Computed values

compound	method	remark	segregation energy from its most stable site in bulk Mo (negative if bound) [eV]
Cl diffusion along the Σ19 (116)[1-10] symmetric tilt grain boundary in bcc Mo	PBEsol	the same calculation in r2SCAN missed its lab check	-2.92